Computed values

Li8LuScTi4Te13 [P3m1, No. 156] | r2SCAN | density ρ: 5.25 g/cm^3 | decomposition energy (negative if stable): 48 meV atom⁻¹ | cohesive energy: 3.66 eV atom⁻¹ | N(EF): 0.20 per eV per atom
PtAlCrSe4 [P-4m2, No. 115] | r2SCAN+rVV10 | density ρ: 6.18 g/cm^3 | decomposition energy (negative if stable): 314 meV atom⁻¹ | cohesive energy: 3.97 eV atom⁻¹ | N(EF): 0.43 per eV per atom